Simulation summary

MgZrIrGa (P-3) by r2SCAN meta-GGA -> enthalpy of formation -0.7 eV per atom
CuBe4CoO6 (R-3m) by r2SCAN+U -> enthalpy of formation -2.4 eV per atom
TlSe-type In0.5Ga0.5Se (I4/mcm), spin-unpolarized by r2SCAN meta-GGA -> enthalpy of formation -0.6 eV per atom
CdZnS2 (I-42d) by HSE06+D3 -> enthalpy of formation -0.8 eV per atom
Ca9Pd (P-31m) by r2SCAN meta-GGA -> enthalpy of formation -0.2 eV per atom
Tl2TiO3 (Pnma) by r2SCAN+U -> enthalpy of formation -2.0 eV per atom
WRu6Ir (P-6m2) by r2SCAN meta-GGA -> enthalpy of formation -0.1 eV per atom
YAlO (P4/nmm) by r2SCAN meta-GGA -> enthalpy of formation -2.2 eV per atom
CuGeAsTe (P21/c) by r2SCAN meta-GGA -> enthalpy of formation 0.0 eV per atom
CaNd3Te4 (R-3m) by r2SCAN meta-GGA -> enthalpy of formation -1.7 eV per atom
Be4AsTe3 (I-42m) by r2SCAN+rVV10 -> enthalpy of formation -0.3 eV per atom
InN (Pa-3) by r2SCAN meta-GGA -> enthalpy of formation 0.1 eV per atom [measured: InN (P63mc): formation enthalpy = -4.8 kcal/mol (298 K)]
TaOF2 (P4/mmm) by r2SCAN+rVV10 -> enthalpy of formation -3.0 eV per atom
ErCoB4 (Pbam) by r2SCAN meta-GGA -> enthalpy of formation -0.6 eV per atom
CrB4O6N (F-43m) by r2SCANh -> enthalpy of formation -2.4 eV per atom
Ba4Bi2Cd2O10(O2) (Amm2) by r2SCAN+rVV10 -> enthalpy of formation -1.9 eV per atom
AgCu8Be4AuSi4B2S20 (I-4) by r2SCAN meta-GGA -> enthalpy of formation -0.6 eV per atom
VGe (Pnma) by r2SCAN meta-GGA -> enthalpy of formation -0.2 eV per atom
Ti5Sn3 (P63/mcm) by r2SCAN meta-GGA -> enthalpy of formation -0.4 eV per atom
Si (Ia-3) by r2SCAN meta-GGA -> enthalpy of formation 0.2 eV per atom
ScHfInN (P-6m2) by r2SCAN meta-GGA -> enthalpy of formation -1.3 eV per atom
NaGa3(N3)N3 (Pmn21) by r2SCAN meta-GGA -> enthalpy of formation -0.3 eV per atom
SrScO(BO3) (Pnma) by r2SCAN meta-GGA -> enthalpy of formation -3.3 eV per atom
Hg3V2O6 (P21/c) by r2SCAN meta-GGA -> enthalpy of formation -1.7 eV per atom